Calculated properties

Within the equilibrium of donors and electrons, wurtzite AlN in P63mc (density: 18, kelvin: 300, masses: electron 0.31 hole 1.78) is found to have an E$_C$ − E$_F$ at 300 K of 0.32 eV and a percentage of dopant charge neutralized by native defects of 0.0 %.
Within the equilibrium of donors and electrons, GaAlN2 in P3m1 (density: 18, kelvin: 300, masses: electron 0.25 hole 2.75) is found to have an E$_C$ − E$_F$ at 300 K of 0.08 eV.